Simulation summary

compound; symmetry; case; method; remark; lattice thermal conductivity perpendicular to the c axis at 300 K [W/m·K]; κL ∥ c at 300 K [W/m·K]
4H-silicon carbide; P6_3mc; Na-on-C substitution (Na_C), 4H phase, 1×10²⁰ cm⁻³ of off-center Na_C(h) in the +3 charge state, akin to a vacancy-interstitial complex, without electron-phonon scattering; HSE06 (partly with r²SCAN force constants) + T-matrix and Boltzmann transport; "the same calculation in r2SCAN missed its lab check on dopants that give free carriers; the defect's scattering is probably a little low; from a small supercell, whose images affect the defect strongly"; 135; 125